With r2SCAN+U and HSE06, we obtain for AgCrCuF6 (C2/c, No. 15) a static relative permittivity of 5.8.
Calculations on Pb4(CO3)Cl6·H2O (P21/m, No. 11) with r2SCAN and r2SCAN+rVV10 yield a static relative permittivity of 30.2.